DFT results

an SnS-type monolayer of GeS, at +4% strain along the zigzag axis with the other axis held, in a form with no polar shift, on the polar form's lattice by DFT-LDA (remark: not checked against measurements) => energy measured from that of the polar phase 80.27 meV per 4-atom cell
monoclinic hafnium(IV) oxide [P2$_{1}$/c], substitutional Te impurity at the O site ($\mathrm{Te_{O}}$), charge 0, on the O site with 3 Hf at 2.04 to 2.14 Å, atom: O with 4 Hf at 2.03 to 2.27 Å, 4.4 Å from the defect by HSE06 ΔSCF on r2SCAN geometries (remark: such values missed their lab check) => O 1s core-level shift relative to the same site in the perfect crystal 0.41 eV, O 1s core-level shift with respect to the site-averaged pristine bulk value 0.67 eV
alpha-trisilicon tetranitride, substitutional Re impurity at the Si site ($\mathrm{Re_{Si}}$), on the 6c site with 4 N neighbours at a mean 1.74 Å by G0W0 from r2SCAN + r2SCAN relaxation energies (remark: spin-orbit coupling matters here, and is left out; less sure for a partly filled d or f shell; the host's gap may be too narrow; not converged with the cell's size; not checked against measurements) => (0/-) level relative to the valence band maximum 4.01 eV
cleavage of the Si–Sn bond by HF in water for the SiF$_{3}$-SnH$_{3}$ cluster model of SiGeSn, 3 further explicit waters, etchant at 1 mol/L, an alternative to the lowest path found, associative path by PBE0-D3(BJ)/SMD//B3LYP-D4 (remark: this method missed its lab check) => overall free-energy barrier ΔG‡ (25 °C, largest climb from the reactants or any earlier minimum) 65.0 kJ mol⁻¹
a 4-atom Co cluster on Ag(111), unreacted with the surface by RPBE (remark: the same calculation in r2SCAN+rVV10 missed its lab check) => energy of the heaped or upright form less the flat-lying form 0.09 eV
fluorinated (0001)-oriented alpha-phase Al$_{2}$O$_{3}$, fluorine areal density 15.3×10¹⁴ cm⁻², reaction Al(OH)2* + F* → Al vacancy + AlF(OH)2(g) at a top Al atom (originally bonded to 3 O and 3 F), 1.37 nm² cell by rev-vdW-DF2//r2SCAN+rVV10 (remark: not checked against measurements) => desorption energy (E$_{des}$) of the etch product 4.36 eV
cubic copper [Fm$\bar{3}$m], free-standing (100) slab, 0.18 nm thick,, 1 atomic layer by DFT (r2SCAN) => DOS at E$_{F}$ 0.283 states/(eV atom)
an isolated pair of neutral P and Pd atoms, lowest electronic state found, relative to the separate atoms by scalar-relativistic LDA (remark: not checked against measurements) => interaction energy at a separation of 0.6 Å 722.2 eV, interaction energy at a separation of 0.7 Å 438.6 eV, interaction energy at a separation of 0.8 Å 271.4 eV, interaction energy at a separation of 0.9 Å 163.0 eV, interaction energy at a separation of 1 Å 97.02 eV, interaction energy at a separation of 1.1 Å 57.83 eV